Calculated properties

Al3TiSc4 (P4/mmm) by PBEsol+DMFT -> maximum PM-phase persistent d-shell moment 1.978 μB, largest instantaneous d-electron local moment 2.351 μB
RhMo2V3 (101) surface (P4/mmm), t_film = 8.6 Å by HISS -> workfunction 3.59 eV